Computed values

The (110) surface plane of Cs3H2F (I4/mmm) (9.2 Å film) was studied in HSE06, where its vertical distance between the film's topmost and bottommost nuclei equals 6.410 Å and its separation of the closest pair of atoms equals 2.932 Å. Within HSE06, the (11-20) surface plane of HCoOCl (P63mc) (8.2 Å film) is found to have a vertical distance between the film's topmost and bottommost nuclei of 7.734 Å and a separation of the closest pair of atoms of 0.959 Å. Within HSE06, the (11-20) surface plane of GaBaGeH (P3m1) (4.3 Å film) is found to have a vertical distance between the film's topmost and bottommost nuclei of 4.454 Å and a separation of the closest pair of atoms of 1.652 Å. The (11-20) surface plane of BiZnSrH (P3m1) (13.5 Å film) was studied in HSE06, where its vertical distance between the film's topmost and bottommost nuclei equals 13.42 Å and its separation of the closest pair of atoms equals 1.630 Å. Within r2SCAN, the (111) surface plane of fluorite-type titanium hydride (15.2 Å film) is found to have a vertical distance between the film's topmost and bottommost nuclei of 14.58 Å and a separation of the closest pair of atoms of 1.895 Å. Within r2SCAN, the (100) surface plane of Sn3RuY (I4mm) (4.7 Å film) (remark: doubtful: the cells may differ in a second way, such as a distortion that only some of them made, so their differences needn't come from the stated change) is found to have a vertical distance between the film's topmost and bottommost nuclei of 4.018 Å and a separation of the closest pair of atoms of 2.593 Å. The (100) surface plane of Ga2Y4O (I4/mmm) (4.5 Å film) was studied in r2SCAN (remark: doubtful: the cells may differ in a second way, such as a distortion that only some of them made, so their differences needn't come from the stated change), where its vertical distance between the film's topmost and bottommost nuclei equals 3.007 Å. The (010) surface plane of SrHN (Pnma) (9.7 Å film) was studied in r2SCAN, where its vertical distance between the film's topmost and bottommost nuclei equals 8.991 Å and its separation of the closest pair of atoms equals 1.027 Å. The (100) surface plane of Ce2LiO3H (Immm) (6.9 Å film) was studied in PBEsol, where its vertical distance between the film's topmost and bottommost nuclei equals 6.021 Å and its separation of the closest pair of atoms equals 1.717 Å. Within HSE06, the (11-20) surface plane of BiInCsH (P3m1) (4.8 Å film) is found to have a vertical distance between the film's topmost and bottommost nuclei of 4.662 Å and a separation of the closest pair of atoms of 1.795 Å. The (100) surface plane of ScLa2Mg5 (I4/mmm) (10.0 Å film) was studied in r2SCAN (remark: doubtful: the cells may differ in a second way, such as a distortion that only some of them made, so their differences needn't come from the stated change), where its vertical distance between the film's topmost and bottommost nuclei equals 8.116 Å. The (110) surface of Cs2ThH2S4 (P-1) (9.8 Å film) was studied in HSE06, where its vertical distance between the film's topmost and bottommost nuclei equals 9.759 Å and its separation of the closest pair of atoms equals 1.345 Å.